Simulation summary

PtCl2(CO)2 adsorbed on Si-terminated PtSi(011) (axes b < a < c) precovered with 3.8 CH3 per nm², 1.58 nm² cell; rev-vdW-DF2 (remark: the layer rearranges into a higher form than its reference, and a lower one may exist; an adsorbed state may be short-lived; it may split as it lands); largest Pt-Cl bond length inside the adsorbate: 2.64 Å